Calculated properties

We ran r²SCAN+rVV10 on the removal of one surface atom as SiI(g) on I/Si(111), coverage 1.3 I nm⁻², adsorbed on the clean 2×2 adatom/rest-atom reconstruction (periodic surface cell, 1.53 nm² in area) (remark: not checked against measurements; a rebuilt layer, which a real surface needn't reach; an upper bound; its electronic state is in doubt) and found that its E_removal (easiest site found, any ligands from the surface) is 6.40 eV.